Simulation summary

| compound | symmetry | system | functional | remark | core-level As 3d binding-energy shift (relative to the perfect crystal) [eV] | initial-state part of the As 3d shift (relative to the perfect crystal) [eV] | final-state (screening) part of the As 3d shift (relative to the perfect crystal) [eV] |
|---|---|---|---|---|---|---|---|
| CuAu-I ordered In0.5Ga0.5As | P-4m2, No. 115 | Zn-H pair (Zn_Ga–H_i), In and Ga in alternate (001) planes (the real alloy is mostly random), charge 0, atom: As with 1 Zn at 2.39 Å, 1 Ga at 2.45 Å and 2 In at 2.61 Å, 2.4 Å from the defect | r²SCAN ΔSCF | such values missed their lab check; one k-point can split like atoms by about 0.3 eV | -0.18 | -0.22 | 0.04 |